DFT results

We ran r2SCAN+SOC on Mg2HfZn3 [P4/mmm] and found that its mean atomic volume is 17 Å³ per atom.
We ran DFT-PBEsol on ZrHfMo intermetallic [I4mm] and found that its mean atomic volume is 19 Å³ per atom.
When La3LuO6 (lanthanum lutetium oxide) [P3m1] (external pressure of 20 GPa) is calculated with CHGNet 0.3.0 (machine-learned potential), the mean atomic volume is 14 Å³ per atom.
We ran DFT-PBEsol on Ag2Ga2SSe3 [C2] (biaxially strained by -0.8% in the (001) plane) and found that its mean atomic volume is 23 Å³ per atom.